compound, symmetry, case, theory, volume [Å³/atom]
CuKNa2O2, "I4mm, #107", -, DFT-r2SCAN, 16.8
ordered PbS0.75Se0.25, "Cmmm, #65", (001) in-plane biaxial strain of +3%, PET-OMat-S (machine-learned potential), 28.8